DFT results

compound	symmetry	theory	hole mass (harmonic mean over directions) [m_e]	shear modulus (Hill average) [GPa]	Young's modulus (Hill average) [GPa]	Poisson's ratio (Hill average)	longitudinal speed of sound in a polycrystal [km/s]	transverse speed of sound in a polycrystal [km/s]
KGeH3	P21/m	SG4	1.412	8.08	19.85	0.229	3.116	1.847